DFT results

crystal	symmetry	method	result
MgCdSn2O4	Pm	MACE-MPA-0 (machine-learned potential)	volume per atom 16.5 A^3/atom
HfZrTi2O8	Pm	SCAN	calculated band-gap energy 3.32 eV